formula	symmetry	theory	remark	energy of formation [eV per atom]
Na2MgH4	No. 139	HSE06	-	-0.22
barium pyroarsenate	No. 74	SevenNet-l3i5 (machine-learned potential)	-	-1.73
RhZn2Al	No. 119	r2SCAN	-	-0.50
Zr3TiBi2Sb2	No. 156	HSE06	-	-0.56
InAl2NSb2	Cm	revTPSS	doubtful: it includes the strain energy of another functional's geometry	-0.20
Mg3ZnSi4O12	No. 5	PBEsol	-	-2.69
RbKAuP	No. 11	BEEF-vdW	-	-0.49
AlScIrPt	F-43m	PET-MAD-S 1.6 (machine-learned potential)	-	-1.12
Y3Sc2AlN6	No. 12	MACE-MPA-0 (machine-learned potential)	-	-1.56
AgGaSe2O8	No. 12	BLYP	doubtful: it includes the strain energy of another functional's geometry	-0.35
SrAgAuAl3	No. 194	HSE06	-	-0.42
Cd4HgS3Te2	No. 160	r2SCAN	-	-0.56